Formula; Symmetry; Case; Theory; Remark; Result
calcium aluminum phosphide CaAl₂P₂; P6₃/mmc, hexagonal; -; r²SCAN; -; "mass density 2.429 g/cm³; mean nearest-neighbor separation 2.525 Å; a 3.831 Å; c 16.78 Å; Ca-site bond length averaged over the 6 nearest neighbours 2.920 Å"
intermetallic FeCo₆Ga₃; P2₁/m, monoclinic; -1.5% strain applied along the [100] axis; HSE06; -; "D(E) averaged from about 0.4 eV below to about 0.4 eV above E_F 0.284 states/eV per atom; spin polarisation of the electronic states near the Fermi level -16.16 %; largest single-site spin moment (m_max) 3.253 μB"
InSeBr; P3m1; -; LDA; doubtful: it includes the strain energy of another functional's geometry; formation energy from the elements -0.78 eV/atom
manganese aluminum titanium oxide MnAl₂TiO₆; R3, rhombohedral; -; r²SCAN; "not the ground state; doubtful"; effective mass of electrons 3.34 m0
SnCdCu₂SeTe₃; P1, triclinic; -; MACE-MPA-0 (machine-learned potential); -; "S-wave velocity of the polycrystalline material 1.641 km/s; elastic Debye temperature θ_D 177.0 K"
ordered Sr₂CaSn₀.₅Ge₀.₅Se₄; C2/m, monoclinic; shear strain of +2.4% between the [001] and [010] directions; MACE-MPA-0 (machine-learned potential); -; "E_strained − E_unstrained 2.251 meV/atom; shearing stress 1.046 GPa"
intermetallic Sr₂CaBi₂; Cmc2₁, orthorhombic; +3% isotropic strain within the (001) plane; GGA-PBEsol; -; average volume per atom 37.0 A^3/atom
VSn₂Ga₃Ca₃O₁₄; P321, trigonal; -; r²SCAN; doubtful; extinction coefficient κ (λ = 589 nm) 0.075
intermetallic MnAl₄; I4/m, tetragonal; -; BLYP; -; "D(E) averaged from about 0.2 eV below to about 0.2 eV above E_F 0.500 states/eV per atom; spin polarisation of the electronic states near the Fermi level -26.01 %; largest single-site spin moment (m_max) 1.436 μB"
In4Al2NAs5; P3m1; at 3 GPa; r²SCAN; -; relative volume change -3.926 %
Ru; -; uniaxially strained by +1.5% along [112̄0], zero transverse strain; WC; -; "D(E) averaged from about 0.2 eV below to about 0.2 eV above E_F 0.826 states/eV per atom; avg. Fermi velocity v_F 6.364 10⁵ m/s; E_strained − E_unstrained 5.897 meV/atom; uniaxial stress σ (positive in tension) 8.867 GPa"
AuSbTe₂; Amm2, orthorhombic; -; r2SCAN+rVV10; doubtful: it includes the strain energy of another functional's geometry; formation energy from the elements -0.05 eV/atom
SbCl5; P21/c; at 4 GPa; HISS; -; "theoretical minimum vertical band gap 3.521 eV; hole effective mass (harmonic mean over directions) 2.147 m0"
intermetallic Be₅Fe; F4̄3m, cubic; -3% strain applied along the [001] axis; HSE06; -; "D(E) averaged from about 0.2 eV below to about 0.2 eV above E_F 0.168 states/eV per atom; spin polarisation of the electronic states near the Fermi level -43.66 %; largest single-site spin moment (m_max) 2.500 μB"
europium tin zinc telluride Eu₃SnZnTe₅; R3m, rhombohedral; +3% isotropic strain within the (0001) plane; r²SCAN; -; "largest single-site spin moment (m_max) 6.940 μB; E_strained − E_unstrained 10.33 meV/atom; avg. in-plane stress (+ = tension) 1.648 GPa"
iridium lithium mercury germanide Ir₈Li₃HgGe₄; I4/mmm, tetragonal; -; HSE06; -; theoretical band gap 0.00 eV
Cu₂SiTe₃; Imm2, orthorhombic; under 2 GPa; PET-OMat-S (machine-learned potential); -; "polycrystalline shear modulus in the Voigt-Reuss-Hill approximation 22.70 GPa; E_VRH 60.65 GPa; Poisson's ratio ν_H in the Hill approximation 0.336; aggregate compressional wave velocity V_P 3.980 km/s; S-wave velocity of the polycrystalline material 1.979 km/s; elastic Debye temperature θ_D 224.1 K"
C28H32CdO9; C2; at 1.5 GPa; r2SCAN+D3(BJ); -; relative volume change -7.157 %
Zn₂Be₂HgSTe₄; P1, triclinic; -; HLE16; -; effective mass of electrons 0.23 m0
Cs2RbFeF6; I4/m; spins ferromagnetic; MGGAC; -; largest single-site spin moment (m_max) 4.331 μB
magnesium tin oxide Mg₂SnO₄; C2/m, monoclinic; -; TPSS; -; effective mass of electrons 0.29 m0
GdOF; Cmme, orthorhombic; -; PBEsol+U; -; average volume per atom 12.1 A^3/atom
magnesium silver bismuth antimonide Mg₄Ag₄Bi₃Sb; I4mm, tetragonal; -; PET-OMAD-S (machine-learned potential); -; "C11 65.20 GPa; C12 44.40 GPa; C13 48.01 GPa; C33 81.33 GPa; C44 -24.82 GPa"
Zn₄Pd₄ScYSr₂; C2/m, monoclinic; -; GGA-PBEsol; without LO-TO splitting; highest phonon wavenumber at q = 0 (without LO–TO splitting) 212 cm^-1